{"compound": "isolated neutral B–Ar atom pair", "system": "pair energy minus the sum of the isolated-atom energies, lowest state found", "method": "scalar-relativistic Hartree-Fock", "remark": "not checked against measurements", "pair interaction energy at an interatomic distance of 2.2 Å [eV]": 0.907, "pair interaction energy at an interatomic distance of 2.4 Å [eV]": 0.547, "pair interaction energy at an interatomic distance of 2.6 Å [eV]": 0.320, "pair interaction energy at an interatomic distance of 2.8 Å [eV]": 0.183, "pair interaction energy at an interatomic distance of 3 Å [eV]": 0.102}
{"compound": "AlCl3 adsorbed on Al-terminated Al3Ti(110)", "method": "r2SCAN+rVV10//rev-vdW-DF2", "remark": "the same calculation in rev-vdW-DF2 missed its lab check on binding energies", "ΔG_ads (harmonic approximation, 200 °C, 10 Pa) [eV]": -0.89, "ΔG_ads (harmonic approximation, 300 °C, 10 Pa) [eV]": -0.65, "ΔG_ads (harmonic approximation, 400 °C, 10 Pa) [eV]": -0.40}
{"compound": "gaseous Zr(MeCp)", "system": "name: (methylcyclopentadienyl)zirconium", "method": "CCSD(T)//ωB97X-D3(BJ)", "remark": "not checked against measurements; a ground state's spin is unsure", "vertical IE [eV]": 5.33, "adiabatic ionization energy [eV]": 5.33, "VEA [eV]": 0.84, "adiabatic electron affinity (AEA) [eV]": 0.89}
{"compound": "wurtzite GaN co-doped with Ca (16.7% of cation sites) and Hf (16.7% of cation sites)", "system": "unstressed, disorder represented by a single Ga₃₂Ca₈Hf₈N₄₈ quasirandom cell", "method": "r2SCAN+rVV10", "remark": "not checked against measurements", "√(C_33^D/ρ) [km s⁻¹]": 6.17}
{"compound": "magnesium oxide", "system": "Niᵢ diffusion, path: the lowest for long-range travel, charge 0", "method": "DFT (r2SCAN)", "remark": "not checked against measurements", "migration energy [eV]": 0.56, "volume of migration, defined as +∂E_m/∂p [Å3]": -0.7, "minimum ∂E_m/∂ε_biax over orientations, (001) plane, tensile strain positive [meV/%]": -33, "maximum ∂E_m/∂ε_biax over orientations, (001) plane, tensile strain positive [meV/%]": 97, "smallest signed change in migration barrier per unit tensile strain over all orientations, uniaxial stress along [110] [meV/%]": -37, "upper limit over orientations of the slope of hopping barrier versus tensile strain, uniaxial loading along [110] [meV/%]": 73}
{"compound": "decomposition of adsorbed SiOC(CH₃)(CHC(CH₃)(O)) to adsorbed acetylacetonate and adsorbed atomic silicon on the (111) surface of iridium", "system": "acac: acetylacetonate", "method": "rev-vdW-DF2", "d_TS(O-Si), breaking bond [Å]": 2.43, "absolute value of the transition-state imaginary frequency, frozen slab [cm-1]": 149, "net QTAIM charge on the adsorbate in the transition state [e]": 0.33, "zero-point energy correction to the forward activation energy [eV]": -0.02}
{"compound": "a free-standing (01-12) film of 14 cation layers cut from α (corundum, R-3c) Al2O3", "system": "indexed on a 4.8 × 4.8 × 13.0 Å cell, bare", "method": "r2SCAN+rVV10", "remark": "not checked against measurements", "surface energy (mean of both faces) [J m⁻²]": 2.19, "energy relative to the bulk α (corundum, R-3c) phase [meV per cation]": 237.0, "magnitude of the vacuum-level step across the film [eV]": 0.00}
{"compound": "NiCl₂(101̄4)", "system": "reaction Ni(tfac)* + Cl* → Ni vacancy + NiCl(tfac)(g) (tfac = trifluoroacetylacetonate) at a top Ni atom (originally bonded to 5 Cl), 1.44 nm^2 surface supercell", "method": "rev-vdW-DF2//r2SCAN+rVV10", "remark": "not checked against measurements", "desorption energy (E_des) of the etch product [eV]": 2.33}
{"compound": "wurtzite GaN co-doped with Zn (16.7% of cation sites) and Si (16.7% of cation sites)", "system": "unstressed, disorder represented by a single Ga₃₂Zn₈Si₈N₄₈ quasirandom cell", "method": "DFT (r2SCAN)", "remark": "not checked against measurements", "a lattice parameter [Å]": 3.155, "cell parameter c [Å]": 5.138}
{"compound": "SiGe (F-43m) with Bi on 6.25% of the Ge sites (1.5×10²¹ cm⁻³)", "system": "ordered alloy, periodic array of neutral dopants, at the undoped r2SCAN lattice, no spin-orbit coupling", "method": "DFT (r2SCAN)", "remark": "not checked against measurements", "electron–dopant scattering potential (rms matrix element × cell volume) for states 1.13 Å⁻¹ apart and 0.07 eV from the band edge [eV Å³]": 110}
{"compound": "gaseous GaBr2", "system": "name: gallium dibromide", "method": "ωB97X-D3(BJ)", "Hirshfeld charge q(Ga) [e]": 0.35, "Hirshfeld atomic charge of each Br [e]": -0.18, "Hirshfeld atomic spin population of gallium": 0.65, "Hirshfeld spin population on each Br atom": 0.18}
{"compound": "HfCl₄ adsorbed on the fluorinated m-ZrO₂(1̄11) surface with a surface F density of 18.0 nm⁻²", "system": "not dissociated, surface concentration 0.75E14 cm-2", "method": "r2SCAN+rVV10", "remark": "the surface is metastable, as it has a lower form; a bond of the surface opens", "Bader charge on the adsorbate (net, positive for electron loss) [e]": 0.13, "change in vacuum level on adsorption [eV]": 0.57}
{"compound": "N₂H₄* → NH₂NH* + H* on Mo(110) precovered with 10.7 O/nm²", "system": "cell cross-section 1.12 nm^2", "method": "RPBE//rev-vdW-DF2", "remark": "the layer rearranges into a lower form than its reference; the layer has a lower arrangement that the search missed; the barrier may be too high, as the path starts above the reactants' lowest state", "reverse activation energy relative to the separately adsorbed products [eV]": 1.83}
{"compound": "a free-standing (100) film of 6 cation layers cut from antipolar orthorhombic (Pbca) Hf0.5Zr0.5O2", "system": "indexed on a 10.0 × 5.2 × 5.1 Å cell, Hf and Zr in alternate planes, with 2 H2O taken up on each face per 27 Å² cell", "method": "HSE06 on r2SCAN+rVV10 geometries", "remark": "not checked against measurements", "total energy referenced to the bulk monoclinic (P21/c) crystal and isolated H₂O molecules at T = 0 K [meV per cation]": 44.8, "bulk energy difference ΔE, parent phase minus monoclinic (P21/c) phase [meV per cation]": 55.4}
{"compound": "clean C54-TiSi₂(001) slab", "system": "N atom (bonded to N, and to Si and Ti of the surface) of intact adsorbed N2O, surface coverage 0.64 nm⁻²", "method": "PBEsol ΔSCF on r2SCAN+rVV10 geometries", "remark": "its lab check passed, but had no case like this; the thin slab distorts; the surface is metastable, as it has a lower form; at best metastable, as a reacted form is lower", "N 1s core-level binding energy relative to E_F (calibrated against one experimental peak) [eV]": 397.62}
{"compound": "gas-phase reaction PdCl2(PMe3)2 → PdCl(PMe3)2 + Cl", "method": "a collision-limit estimate on CCSD(T)//PBE0-D3(BJ)", "remark": "not checked against measurements", "upper-bound log10 k(p→∞) at 200 °C, with k in s⁻¹": -22.0, "upper-bound log10 k(p→∞) at 300 °C, with k in s⁻¹": -15.1, "upper-bound log10 k(p→∞) at 400 °C, with k in s⁻¹": -10.2}
{"compound": "wurtzite ZnO with Li on 8.33% of the cation sites and Ga on 8.33% of the cation sites", "system": "stress-free, one quasi-random Zn40Li4Ga4O48 cell, single domain", "method": "DFT (r2SCAN)", "remark": "the same calculation in r2SCAN+rVV10 missed its lab check", "piezoelectric coefficient d33 [pm/V]": 12.5, "piezoelectric coefficient d31 [pm/V]": -6.0, "piezoelectric coefficient d15 [pm/V]": -12.3, "thin-film piezoelectric coefficient d33,f along c, substrate-clamped [pm/V]": 6.45}
{"compound": "the gas-phase dissociative ionization e⁻ + AlMe2(StBu) → AlMe(StBu) + CH3⁺ + 2 e⁻", "method": "PBE0-D3(BJ)//ωB97X-D3(BJ)", "remark": "not checked against measurements", "thermodynamic threshold energy at 0 K [eV]": 13.30}
{"compound": "interstitial O₂ molecule in amorphous In-Ga-Zn oxide (In:Ga:Zn = 5:1:6)", "system": "at a site beside a void where it rests at charge 0 as a triplet O2 molecule, with O bonded to Zn at 2.41 Å, and O bonded to Zn at 2.44 Å, Zn at 2.47 Å", "method": "HSE06 (relaxed in HSE06)", "remark": "a learned potential made the glass; not checked against measurements, and a related check on crystals missed; one site in one model", "(0/−2) charge transition level below the CBM [eV]": 0.38, "(0/−1) charge transition level below the CBM [eV]": 0.65, "(−1/−2) charge transition level below the CBM [eV]": 0.11}
{"compound": "2-atom Ru cluster on θ-TaN(0001) with a full layer of NH in the sites of the next N", "system": "most stable structure that is 3D or stands on the surface", "method": "DFT (PBEsol)", "remark": "an idealized termination", "minimum intra-cluster Ru-Ru bond length [Å]": 2.03, "shortest distance to a surface N atom [Å]": 2.04, "net Bader charge of the cluster [e]": 0.29, "net spin magnetisation of the cluster by Hirshfeld partitioning [μB]": 0.0, "metal–support adhesion energy of the whole cluster, with the free cluster held in its adsorbed shape (positive if bound) [eV]": 3.23}
{"compound": "gas-phase ion-pair formation e⁻ + AlH2(OtBu) → AlH(OtBu)⁺ (rearranged) + H⁻ + e⁻", "method": "r2SCAN-D4//ωB97X-D3(BJ)", "remark": "not checked against measurements", "thermodynamic threshold energy at 0 K [eV]": 9.38}
{"compound": "gallium arsenide", "system": "Arᵢ center", "method": "DD-RSH-CAM", "minimum Ar–Ga interatomic distance in charge state 0 [Å]": 2.61}
{"compound": "the gas-phase dissociative ionization e⁻ + RuO2H → RuO2 + H⁺ + 2 e⁻", "method": "PBE0-D3(BJ)//ωB97X-D3(BJ)", "remark": "not checked against measurements", "thermodynamic threshold energy at 0 K [eV]": 16.25}
{"compound": "OH⁻ + Ca(OH) fragmentation channel in DEA to gaseous Ca(OH)₂", "method": "ωB97M-V//ωB97X-D3(BJ)", "remark": "not checked against measurements", "thermodynamic threshold energy at 0 K [eV]": 2.98}